{"compound": "monoclinic zirconia", "space_group": "P21/c", "system": "Ge-vacancy pair (Ge_Zr–V_O), charge -1, spin 1/2, on the O site with 3 Zr at a mean 2.09 Å, about C1 symmetry, nucleus: Zr with 6 O at 2.04 to 2.28 Å, 2.89 Å from the atom with the most spin", "method": "hybrid DFT (HSE06)", "remark": "the isotropic part is numerically unsure by about 3 MHz; the isotropic part lacks core polarization", "smallest-magnitude principal value of the ⁹¹Zr hyperfine tensor [MHz]": -8.33, "A(⁹¹Zr) principal value (middle in magnitude) [MHz]": -15.9, "largest-magnitude principal value of the ⁹¹Zr hyperfine tensor [MHz]": -44.4}
{"compound": "ordered Hf0.5Zr0.5O2", "space_group": "Pc", "system": "N-Ta pair (N_O–Ta_Hf), polar orthorhombic phase, Hf and Zr in alternate (001) planes, charge +1, spin 1/2, on the O site with 2 Hf and 1 Zr at a mean 2.11 Å, about C1 symmetry, nucleus: Zr with 6 O at 2.03 to 2.26 Å and 1 N at 2.28 Å, 2.28 Å from the atom with the most spin", "method": "hybrid DFT (HSE06)", "remark": "hardly checked against measurements for such a metal; this charge is never the stable one; the isotropic part is numerically unsure by about 3 MHz; the isotropic part lacks core polarization", "smallest-magnitude principal value of the ⁹¹Zr hyperfine tensor [MHz]": 8.35, "A(⁹¹Zr) principal value (middle in magnitude) [MHz]": 9.17, "largest-magnitude principal value of the ⁹¹Zr hyperfine tensor [MHz]": 9.82}